Computed values

| Crystal | Space group | System | Theory | Result |
|---|---|---|---|---|
| IrNbO6Pb2 | Fm-3m | - | r2SCAN | compression modulus 200 GPa |
| CsK2Pt2RbTe4 | C2 | -0.5% (010) biaxial strain | PET-OMat-S (machine-learned potential) | elastic strain energy 0.369 meV atom⁻¹; average in-plane stress (σxx + σyy)/2 (tensile > 0) -0.326 GPa |